ordered Mg<sub>0.2</sub>Zn<sub>0.8</sub>O (C2/m, #12)
functional: rigid-ion Morse (force field)
V/N: 9 Å³ per atom

Hg<sub>3</sub>Zn<sub>3</sub>Se<sub>3</sub>STe<sub>2</sub> (Cm, #8)
functional: r2SCAN+D3(BJ)
electron band mass: 0.05 m_e

VMoSi<sub>4</sub> (C2/m, #12), with the lattice vectors of TaMoSi<sub>4</sub>
functional: WC
average DOS within approximately ±0.2 eV of the Fermi level: 0.384 states/eV per atom

TiZnAl (P-6m2)
functional: LDA
V/N: 15 Å³ per atom

K<sub>2</sub>Mg<sub>2</sub>SbBi (P4mm, #99)
functional: PBEsol
elastic tensor component C<sub>33</sub>: 34.69 GPa
elastic tensor component C<sub>44</sub>: 10.57 GPa
VRH Poisson's ratio: 0.242
longitudinal sound speed in the polycrystalline material: 3.263 km/s
polycrystalline transverse sound velocity: 1.903 km/s
Debye temperature (elastic): 197.7 K

SrNiSi (P4/nmm, #129)
functional: r²SCAN
minimum optical phonon frequency ω<sub>min</sub> at the Γ point (imaginary modes negative): 83.85 1/cm

VPd<sub>2</sub>Zn (P4/mmm, #123)
functional: r²SCAN
theoretical bandgap energy: 0.0 eV

ZrMnFeP<sub>2</sub> (F222, #22)
functional: PBEsol+DMFT
theoretical bandgap energy: 0.0 eV